First-principles data

Calculations on the reaction PH3(g) → PH2* + H* (dissociative adsorption; PH2 goes to the Ga atom and H to the N atom) at two top atoms that face each other across a trough (bare Ga and bare N) on clean (10-10) face of GaN (1.32 nm² simulation cell) with transition-state theory on r²SCAN+rVV10 (remark: this method missed its lab check on barriers) yield a log10 of the rate constant in s⁻¹ from the adsorbed state at 700 °C of 11.9, a log10 of the rate constant in s⁻¹ from the adsorbed state at 900 °C of 12.1 and a log10 of the rate constant in s⁻¹ from the adsorbed state at 1100 °C of 12.2.

With transition-state theory on HSE06-D3(BJ)//r²SCAN+rVV10 with a ωB97M-V cluster correction, we obtain for the etch step (*N)SiF3 + HF(g) + H2O(g) → *NH + H2O(g) + SiF4(g) (HF breaking the last Si-N back bond, with H2O as the proton's relay; once the site has reacted with 2 HF) on β-Si3N4(0001) slab covered with 6.0 F/nm² and 6.0 NH/nm² (lateral cell size: 1.50 nm²) (remark: r2SCAN+rVV10 missed its lab check on barriers) a log10 of the rate constant in s⁻¹ for reaction from the adsorbed state at 25 °C of -11.6, a log10 of the rate constant in s⁻¹ for reaction from the adsorbed state at 250 °C of -2.2 and a log10 of the rate constant in s⁻¹ for reaction from the adsorbed state at 600 °C of 2.7.

With transition-state theory on RPBE//r²SCAN+rVV10, we obtain for the reaction CH3* + H* → CH4(g) (recombinative desorption) at two bonded surface atoms (Ga-CH3 and N-H) on otherwise clean GaN(10-10) with one Mg atom in the nearest like top site that isn't bonded to the site (1.32 nm² simulation cell) (remark: r2SCAN+rVV10 missed its lab check on barriers) a log k (base 10, s⁻¹), 700 °C of 2.1, a log k (base 10, s⁻¹), 900 °C of 4.0 and a log k (base 10, s⁻¹), 1100 °C of 5.4.

With transition-state theory on r²SCAN+rVV10, we obtain for the reaction C5H5* + H* → CpH (ligand's removal by adsorbed hydrogen; following CpH → C5H5* + H*) on bare Cu(111) facet (0.88 nm² simulation cell) (remark: not checked against measurements; the products lie above the transition state) a log k (base 10, s⁻¹), 100 °C of -2.3, a log k (base 10, s⁻¹), 200 °C of 0.9, a log k (base 10, s⁻¹), 300 °C of 3.0 and a log k (base 10, s⁻¹), 400 °C of 4.5.

Calculations on the reaction O-H* + Sn(OMe)4 → O-Sn(OMe)3* + MeOH (first ligand exchange) on hydroxylated β-Ga2O3(010), with 5.8 terminal OH and 5.8 bridging OH per nm² (1.37 nm² cell) with transition-state theory on HSE06-D3(BJ)//r²SCAN+rVV10 (remark: r2SCAN+rVV10 missed its lab check on barriers; a higher saddle may lie on the way; other bonds change too; the products lie above the transition state) yield a log10 of the rate constant in s⁻¹ from the adsorbed state at 100 °C of -5.0, a log10 of the rate constant in s⁻¹ from the adsorbed state at 200 °C of -1.1, a log10 of the rate constant in s⁻¹ from the adsorbed state at 300 °C of 1.4 and a log10 of the rate constant in s⁻¹ from the adsorbed state at 400 °C of 3.2.

Calculations on the reaction AsH2C(CH3)3(g) → AsHC(CH3)3* + H* (dissociative adsorption; AsHC(CH3)3 goes to the In atom and H to the Sb atom) at two bonded surface atoms (bare In and bare Sb) on clean (110) face of InSb (1.80 nm² simulation cell) with transition-state theory on rev-vdW-DF2//r²SCAN+rVV10 (remark: r2SCAN+rVV10 missed its lab check on barriers) yield a log10 of the rate constant in s⁻¹ from the adsorbed state at 300 °C of 2.5, a log10 of the rate constant in s⁻¹ from the adsorbed state at 400 °C of 4.0 and a log10 of the rate constant in s⁻¹ from the adsorbed state at 500 °C of 5.2.

Calculations on the reaction Al(CH3)2* → AlCH3* + CH3* (decomposition of an adsorbed fragment; the group's CH3 moves to a surface Al atom that is three or more bonds from its site, and its Al atom bonds to a surface N atom that is two bonds from its site) at two bonded surface atoms (Al-H and N-Al(CH3)2) on otherwise clean AlN(10-10) (computational cell spanning 1.23 nm^2) with transition-state theory on HSE06-D3(BJ)//r²SCAN+rVV10 (remark: r2SCAN+rVV10 missed its lab check on barriers) yield a log10 of the first-order rate constant for barrier crossing in 1/s at 1100 °C of 11.8, a log10 of the first-order rate constant for barrier crossing in 1/s at 1350 °C of 11.9 and a log10 of the first-order rate constant for barrier crossing in 1/s at 1600 °C of 12.0.

With transition-state theory on r²SCAN+rVV10, we obtain for the ligand transfer F* + AlCl(CH3)2 → CH3* + AlFCl(CH3), which hands CH3 to a top In atom (originally bonded to 3 O and 3 F; already with 2 CH3 in place of as many F; already 2.7 Å from its original site) on fluorinated (111) surface of cubic bixbyite In2O3, 3.4 F atoms/nm² (in-plane supercell area: 1.78 nm2) (remark: this method missed its lab check on barriers; the barrier may be largely the molecule's release from another site; the products lie above the transition state; the reagent may bind far more strongly at the surface's O) a log10 of the rate constant (s⁻¹) from the adsorbed state at 150 °C of -6.7, a log10 of the rate constant (s⁻¹) from the adsorbed state at 250 °C of -3.1 and a log10 of the rate constant (s⁻¹) from the adsorbed state at 350 °C of -0.7.